Computed values

crystal, symmetry, system, functional, remark, result
low-density amorphous InGaZnO4 (4.75 g/cm³), -, "In atom (bonded to 5 O; 2.89 Å from the defect) at interstitial H (charge -1; as H on metal; nearest metals Zn at 1.7 Å, In at 2.1 Å, Zn at 2.9 Å, In at 2.9 Å and Ga at 3.3 Å)", HSE06 on r2SCAN geometries, "such values missed their lab check, which had only other elements; a learned potential made the glass; usually not the lowest form at this charge", quadrupole coupling constant C_Q of ¹¹⁵In -292 MHz
zinc-blende ZnS, F-43m, "Cl migration by the vacancy mechanism, path: the lowest for long-range travel, on S's site, paired with a vacancy of S, charge +1", DFT (r2SCAN), a rival form or path lies close; not checked against measurements, "pressure derivative of the migration barrier, dE_m/dP 30.2 Å3; lowest slope of migration energy vs. tensile biaxial strain in the (001) plane among hop orientations -150 meV/%; strain derivative of the migration barrier for biaxial strain in the (001) plane (tensile positive), maximum over orientations -73 meV/%; lower limit over orientations of the slope of hopping barrier versus tensile strain, uniaxial loading along [110] -132 meV/%; upper limit over orientations of the slope of hopping barrier versus tensile strain, uniaxial loading along [110] -23 meV/%"
Ta(NMe2)5 adsorbed on amorphous SiO2 with 4.1 Si-CH3 per nm², -, associative (non-dissociative) adsorption at 0.69 nm⁻², r2SCAN+rVV10, "one small patch, and a learned potential made the glass", "surface preparation energy (distortion to the adsorption geometry) 0.08 eV; adsorbate distortion energy 0.09 eV; interaction energy (E_int) of the distorted fragments, adsorbate and surface -0.84 eV; ΔEc,nl on adsorption (nonlocal dispersion term) -0.69 eV"
GaP(001)-2×2:H, -, "reaction Al(CH3)3(g) + H* → Al(CH3)2* + CH4(g) (exchange with a surface group; the molecule's C atom bonds to the surface group's H atom, and the rest of the molecule stays on the surface) at a surface P atom, one H per dimer, 1.18 nm² cell", transition-state theory on rev-vdW-DF2//r2SCAN+rVV10, not checked against measurements, "log₁₀ of the rate of crossing the barrier from the gas, per free site, in s⁻¹, at p = 1 Torr and T = 400 °C 0.6; log₁₀ of the rate of crossing the barrier from the gas, per free site, in s⁻¹, at p = 1 Torr and T = 550 °C 0.6; log₁₀ of the rate of crossing the barrier from the gas, per free site, in s⁻¹, at p = 1 Torr and T = 700 °C 0.6; base-10 logarithm of the rate constant (s⁻¹) at 400 °C, with the adsorbed state as the initial state 6.8; base-10 logarithm of the rate constant (s⁻¹) at 550 °C, with the adsorbed state as the initial state 7.9; base-10 logarithm of the rate constant (s⁻¹) at 700 °C, with the adsorbed state as the initial state 8.6"